Compound  Space group  Case  Method  Result
w-BN  P63mc  (10-10) surface  r2SCAN meta-GGA  γ<sub>surf</sub> 2.16 J m-2
rhombohedral P<sub>4</sub>Pt<sub>3</sub>  R-3m  -  r²SCAN+rVV10  formation energy -0.38 eV atom⁻¹
orthorhombic BaCuTe<sub>3</sub>Ti (130)  Cmcm  -  DFT (PBEsol)  electron work function 3.44 eV
V8Ru16ZnGe7  Fm-3m  double counting: fixed, bands: r2scan, kelvin: 600  r²SCAN+DMFT at 600 K with a fixed double counting  percentage of magnetic-ion-derived states at the poorer edge of the DMFT gap E<sub>g</sub>, reported as 0 if E<sub>g</sub> is zero or set by a wide band 0.00 %
orthorhombic AlH<sub>4</sub>Li  Pbcn  -  HSE06 hybrid DFT  theoretical min. direct gap 4.42 eV
Bi3S5  C2/m  -  r²SCAN+rVV10  formation energy -0.37 eV atom⁻¹
monoclinic Ca<sub>2</sub>Fe<sub>2</sub>N<sub>5</sub>Ta  P2<sub>1</sub>  -  r2SCAN meta-GGA  magnetization M 0.00 μ_B/atom
trigonal Ge<sub>2</sub>ScZn<sub>4</sub>  P-3m1  -  r2SCAN meta-GGA  theoretical bandgap energy 0.00 eV
cubic MnTe  F-43m  type: rock salt  the RPA on a second structure type (on r²SCAN's orbitals)  ΔE<sub>RPA</sub> (rock salt − this phase) 3 meV per atom
monoclinic MoNi<sub>4</sub>P  Pm  -  r2SCAN meta-GGA  magnetization M 0.00 μ_B/atom
cubic Li<sub>3</sub>NbTe<sub>4</sub>  P-43m  -  HSE06 hybrid DFT  theoretical bandgap energy 2.11 eV
ZnFe2Te4  I-4  -  HSE06 hybrid DFT  theoretical min. direct gap 1.29 eV; theoretical band gap with SOC 1.06 eV
La2PtO5  C2/c  -  r2SCAN meta-GGA  V/N 14.6 A^3/atom
monoclinic LaN<sub>6</sub>NbTa<sub>2</sub>  C2/m  -  r2SCAN meta-GGA  theoretical min. direct gap 1.08 eV
monoclinic CuO<sub>5</sub>Sc<sub>3</sub>  P2<sub>1</sub>/m  -  r2SCAN meta-GGA  formation energy -3.21 eV atom⁻¹
BaHgSnTe4  Ama2  (110) surface  r²SCAN+rVV10  γ<sub>surf</sub> 0.34 J m-2
orthorhombic IrO<sub>5</sub>Ru<sub>2</sub>  Pmn2<sub>1</sub>  -  r2SCAN meta-GGA  density ρ 8.97 g/cm^3; energy relative to the most stable decomposition products 134 meV per atom; cohesive energy 5.18 eV atom⁻¹; total density of states (TDOS) at E<sub>F</sub> 0.52 per eV per atom
CoFe3Te4  P2/m  -  r2SCAN meta-GGA  energy gain ΔE of the spin-spiral (SS) state vs. the lowest collinear state 0.0 meV per magnetic atom; magnitude of the spin-spiral wave vector q 0 ° per nm; spin-spiral turn angle between the closest neighbors that turn, measured from collinear alignment 0.00 deg; proportion of the spin-twist energy penalty cancelled by competing interactions 25 %
trigonal Co<sub>3</sub>NiS<sub>4</sub>  P-3m1  -  r²SCAN+rVV10  formation energy -0.49 eV atom⁻¹
CuFe2GeC2O4F12  P-1  -  r²SCAN+rVV10  E(trial's own order) − E(lowest order found, collinear or not) 0.0 meV per magnetic atom; stabilisation energy of non-collinear magnetic order at fixed crystal structure 0.0 meV per magnetic atom; energy gain of noncollinear order over the lowest collinear state 0.0 meV per magnetic atom; E(lowest coplanar or collinear) − E(noncoplanar) 0.0 meV per magnetic atom; energy of the FM state above the lowest magnetic order (collinear or noncollinear) 114 meV per magnetic atom; net magnetization after relaxing the spin orientations 0.04 T
cubic NiPZn  F-43m  -  r²SCAN+rVV10  density ρ 6.38 g/cm^3; cohesive energy 3.58 eV atom⁻¹; total density of states (TDOS) at E<sub>F</sub> 0.502 per eV per atom
tetragonal Al<sub>4</sub>CuGeMn<sub>4</sub>  P4/m  -  r2SCAN meta-GGA  maximum magnetic moment on an individual atom 3.15 μB; volume magnetization μ<sub>0M</sub> 0.00 T; absolute value of the spin polarization at E<sub>F</sub> 0.00 %; energy of the lowest non-ferromagnetic order relative to the ferromagnetic state -36 meV per magnetic atom
monoclinic FNO<sub>2</sub>Zn<sub>4</sub>  P2<sub>1</sub>/m  -  r2SCAN meta-GGA  formation energy -1.30 eV atom⁻¹
orthorhombic B<sub>2</sub>Sc<sub>2</sub>Sn  Cmmm  non-spin-polarized  r2SCAN meta-GGA  density ρ 4.91 g/cm^3; cohesive energy 5.38 eV atom⁻¹; total density of states (TDOS) at E<sub>F</sub> 0.452 per eV per atom